Al2SbAs (P-4m2), interstitial C, an ordered alloy by r²SCAN+rVV10 -> Q_Bader(C), q = +1 -1.70 e, Q_Bader(C), q = 0 -1.86 e, Q_Bader(C), q = -1 -1.88 e
GaAlSb2 (P-4m2), C on Sb's site, an ordered alloy by r²SCAN+rVV10 -> Q_Bader(C), q = -1 -2.13 e